Cs1 Se2 Te1 Tl1 in C2/m, (010) surface, 5.4 Å thin film
functional: GGA-PBEsol
electron affinity: 2.68 eV

Cl6 In1 Mg1 V1 in P312, (11-20) surface, 12.6 Å thin film
functional: HSE
electron affinity: 5.02 eV

Ba1 O3 Zr1 in R-3c, (11-20) surface, 8.9 Å thin film
functional: GGA-PBEsol
electron affinity: 2.30 eV

Cl2 I4 Rb2 Zr1 in C2/m, (001) surface, 6.4 Å thin film
functional: r²SCAN
electron affinity: 3.82 eV